DFT results

a-InGaZnO (In:Ga:Zn = 3:1:1), O atom (bonded to 4 In; 3.93 Å from the defect) at an O vacancy (charge 0; the missing O was bonded to 3 In; nearest metals In at 1.7 Å, In at 1.8 Å, In at 2.2 Å, In at 3.2 Å and Ga at 3.6 Å) by r²SCAN (remark: not checked against measurements; a learned potential made the glass; with the core hole its sign may differ) => initial-state chemical shift of the O 1s binding energy from its mean in the defect-free film 0.02 eV, initial-state contribution to the O 1s binding energy shift, referenced to the same atom with no defect present -0.01 eV
B2 CuSc, (111)-oriented single crystal, current in the (111) plane at 90° to [10-1], completely diffuse boundary scattering at the surfaces by r2SCAN + a Boltzmann size-effect model (remark: not checked against measurements; its bulk resistivity comes from a calculation that missed its lab check) => square-wire resistivity at 295 K and 5 nm linewidth 42.0 micro-ohm cm, square-wire resistivity at 295 K and 10 nm linewidth 31.6 micro-ohm cm, square-wire resistivity at 295 K and 20 nm linewidth 26.8 micro-ohm cm